PBE+D3(BJ) run on WSeTe, 2D sheet, two monolayers stacked with a 180° twist, tellurium above selenium (remark: doubtful) finished: IP = 5.26 eV